Crystal	System	Functional	Remark	Reflected H kinetic energy [eV]	Kinetic energy of reflected hydrogen normalised to its impact energy (E/E0) [%]	θ_out of reflected H w.r.t. the surface normal [deg]	Change in flight direction of the H projectile on reflection [deg]
amorphous Si3N4 with NH2 and NH (rearranged configuration)	one impact of a neutral 25 eV H atom, incident along the normal, aimed at a point 0.1 Å from the highest Si atom, on a line that passes 0.60 Å from H 0.7 Å above the top and 0.66 Å from N at the top, slab at 0 K	r2SCAN molecular dynamics	not checked against measurements; one trajectory, not a mean; a learned potential made the glass	19.74	79.0	41	139